Calculated properties

crystal & case & method & remark & result \\
\hline
gaseous CoI & name: cobalt monoiodide & binary-encounter-Bethe (BEB) theory on G0W0 levels//ωB97X-D3(BJ) & not checked against measurements & σ$_{ion}$ (total, electron impact, 70 eV) 9.11 Å²; σ$_{ion}$ (total, electron impact, 100 eV) 9.03 Å²; σ$_{ion}$ (total, electron impact, 200 eV) 7.64 Å²; σ$_{ion}$ (total, electron impact, 500 eV) 4.86 Å²; σ$_{ion}$ (total, electron impact, 1000 eV) 3.06 Å² \\
aqueous cleavage of the Ge-Ge bond of Ge(OH)-Ge at a corner of a ten-atom cage cut from germanium and capped with H, as on a (111) face (a cluster model of germanium) by HF & 3 further explicit waters, etchant at 1 mol/L, associative path & PBE0-D3(BJ)/SMD//B3LYP-D4 & this method missed its lab check; no saddle was found, so a constrained structure stands in for it & ΔG(TS2, Ge–Ge cleavage) vs. separated reactants at 25 °C 136.0 kJ/mol \\